First-principles data

With HSE06, we obtain for the vacancy–carbon complex (V_N–C_N) in c-BN (charge +1, spin 1/2, about Cs symmetry, nucleus: B with 4 N at 1.55 to 1.60 Å, 2.41 Å from the atom with the most spin, mean of 2 alike) a CQ(¹¹B) of 0.63 MHz, an asymmetry parameter η of 0.23, a spin-up minus spin-down electron count in the atom's Voronoi cell of 0.007 electrons, a s-orbital spin population in the atom's PAW sphere of 0.001 electrons and a PAW-sphere p spin population of the atom of 0.004 electrons.